hybrid DFT (HSE06) run on ordered PbHf0.5Ti0.5O3 (space group No. 25) finished: calculated largest energy gap near the Fermi level = 3.459 eV, calculated E_LUMO − E_HOMO = 3.459 eV
DFT (PBE) run on ordered In0.5Ga0.5O, substitutional cadmium on the indium site in a sheet, x_Cd = 11.1% (remark: doubtful: the moment doesn't fit the electron count, so bands are partly filled on this k-mesh) finished: calculated largest energy gap near the Fermi level = 0.503 eV, calculated E_LUMO − E_HOMO = 0.000 eV
DFT (r2SCAN) run on ordered Sb2S1.5Se0.5Te, two-dimensional (2D) nanosheet finished: calculated largest energy gap near the Fermi level = 0.870 eV, calculated E_LUMO − E_HOMO = 0.870 eV
PBE0 run on ordered Sn0.5Si0.5O2 (space group No. 3) finished: calculated largest energy gap near the Fermi level = 5.293 eV, calculated E_LUMO − E_HOMO = 5.293 eV